First-principles data

SevenNet-l3i5 (machine-learned potential) gives rhombohedral MgHfO3 (R-3) a lowest optical phonon at the zone centre (negative if imaginary) of 118.2 cm⁻¹.